## Fe2MnPd in Fm-3m, at 15 GPa
HSE results
density of electronic states g(E) within roughly 0.2 eV on either side of the Fermi level: 0.455 states/eV per atom
spin polarisation near the Fermi level: -52.42 %
largest local magnetic moment (spin contribution): 3.485 Bohr magnetons

## In2Ir2Ca in I4/mmm
WC results
density of electronic states g(E) within roughly 0.2 eV on either side of the Fermi level: 0.454 states/eV per atom

## Ti2ZnGa3 in Cmmm, -1% uniaxial strain along [100]
DFT-LDA results
density of electronic states g(E) within roughly 0.2 eV on either side of the Fermi level: 0.457 states/eV per atom

## Al5Sc4Mg in P4/mmm, ε_biax = +3% in the (001) plane, all other strains zero
r2SCAN+D3(BJ) results
density of electronic states g(E) within roughly 0.2 eV on either side of the Fermi level: 0.533 states/eV per atom
E(ε) − E(0): 17.02 meV/atom
direction-averaged in-plane stress σip (positive for tension): 4.540 GPa

## Al2Cu3CoHf2 in P3m1, uniaxially strained by +1.6% along [11-20]
GAM results
density of electronic states g(E) within roughly 0.2 eV on either side of the Fermi level: 0.587 states/eV per atom
E(ε) − E(0): 2.177 meV/atom
σ (uniaxial, tension positive): 3.045 GPa

## W8Ni in I4/mmm, in the unit cell of TiW8
SG4 results
density of electronic states g(E) within roughly 0.2 eV on either side of the Fermi level: 0.837 states/eV per atom

## K2IrCl2Br4 in I4/mmm
MS-PBEl results
density of electronic states g(E) within roughly 0.2 eV on either side of the Fermi level: 0.633 states/eV per atom
spin polarisation near the Fermi level: -78.52 %
largest local magnetic moment (spin contribution): 0.619 Bohr magnetons

## BiNa2RbIn3As in P3m1
r²SCAN results
density of electronic states g(E) within roughly 0.2 eV on either side of the Fermi level: 0.143 states/eV per atom

## Ni8MoV in P4/m
GGA-PBEsol results
density of electronic states g(E) within roughly 0.2 eV on either side of the Fermi level: 1.181 states/eV per atom

## Mo2Hf3C2N3 in R3m, external pressure of 5 GPa
GGA-PBEsol results
remark: doubtful: this method may have relaxed the cell to another structure than the given one
density of electronic states g(E) within roughly 0.2 eV on either side of the Fermi level: 0.454 states/eV per atom

## ScSb in P63/mmc, wurtzite starting geometry
vdW-DF2 results
density of electronic states g(E) within roughly 0.2 eV on either side of the Fermi level: 0.142 states/eV per atom
Hill shear modulus: 12.09 GPa
Young's modulus E in the Hill approximation: 33.35 GPa
energy relative to the rock-salt phase: 117.7 meV/atom
Hill-averaged Poisson ratio: 0.380

## 3R-TaS2, ε_biax = +1% in the (0001) plane
r2SCAN+D3(BJ) results
density of electronic states g(E) within roughly 0.2 eV on either side of the Fermi level: 0.774 states/eV per atom
average vF: 2.595 10⁵ m/s
E(ε) − E(0): 3.275 meV/atom
direction-averaged in-plane stress σip (positive for tension): 2.703 GPa